Formula, Symmetry, Method, Magnetic moment [μB/atom]
LiCa₂BiTi₄O₁₂, No. 105, r2SCANh, 0.00
MgGa₂GeN₄, No. 31, hybrid DFT (HSE06), 0.00
MgSc₆S₈, No. 225, r2SCAN+rVV10, 0.00
RaPbF₆, No. 14, DFT (r2SCAN), 0.00
Zr₃Ru₅SiSb₂, No. 156, DFT (r2SCAN), 0.00
ZrIBr, R-3m, r2SCAN+rVV10, 0.00
MgNbB4, Pmma, DFT (r2SCAN), 0.00
Li2PbSiTe4, I-42m, HSE06+D3, 0.00
Pt₆HfO₈, No. 225, DFT (r2SCAN), 0.00
MnFeNi₆, No. 139, DFT (r2SCAN), 1.36
RbNaAu4, F-43m, DFT (r2SCAN), 0.00
ScTi2B4N, R3m, DFT (r2SCAN), 0.00
Sb₂O(SO₄)₂, No. 5, DFT (PBEsol), 0.00
Pd₄ZnAl₃, No. 146, DFT (r2SCAN), 0.00
rhombohedral BaCeO3, R-3c, r2SCANh, 0.00
MgB2C, Amm2, DFT (r2SCAN), 0.00